DFT results

| Crystal | Symmetry | Method | Calculated band gap [eV] |
|---|---|---|---|
| orthorhombic SnNiBa | Pnma | DFT (r2SCAN) | 0.00 |
| Ba3SrTi4O12 | I4mm | hybrid DFT (HSE06) | 3.32 |
| orthorhombic Ti2Se | Pnnm | hybrid DFT (HSE06) | 0.00 |
| rhombohedral Ba7InB6O18 | R-3 | hybrid DFT (HSE06) | 0.00 |
| rhombohedral CrLi2PoO6 | R3 | hybrid DFT (HSE06) | 2.44 |
| orthorhombic IrRh4V | Cmmm | hybrid DFT (HSE06) | 0.00 |
| monoclinic Fe2AgTlBr8 | C2/m | r2SCAN+U+rVV10 | 1.49 |
| tetragonal CuCmOS | P4/nmm | hybrid DFT (HSE06) | 2.57 |